{"compound": "WMoIrCo", "space_group": "Pmmm", "method": "DFT (PBEsol)", "cell volume per atom [Å³/atom]": 13.7}
{"compound": "ScPtP", "space_group": "P6̄m2", "method": "r2SCAN meta-GGA", "cell volume per atom [Å³/atom]": 17.0}
{"compound": "ZrTiVS₆", "space_group": "P3m1", "method": "r²SCAN+D3(BJ)", "cell volume per atom [Å³/atom]": 19.7}
{"compound": "GaB₂As₃", "space_group": "P3m1", "method": "HSE06 hybrid DFT", "cell volume per atom [Å³/atom]": 16.5}
{"compound": "MgAl₂GeN₄", "space_group": "I4̄2m", "system": "(100) biaxial strain, ε = +1.5%", "method": "AM05", "cell volume per atom [Å³/atom]": 11.3}
{"compound": "Mg₂Cd₃STe₄", "space_group": "R3m", "method": "DFT (PBEsol)", "cell volume per atom [Å³/atom]": 31.6}
{"compound": "MgTiGa₂", "space_group": "P4/mmm", "method": "r2SCAN meta-GGA", "cell volume per atom [Å³/atom]": 16.2}
{"compound": "AlInAsSb", "space_group": "R3m", "method": "PET-OMAD-S (machine-learned potential)", "cell volume per atom [Å³/atom]": 28.6}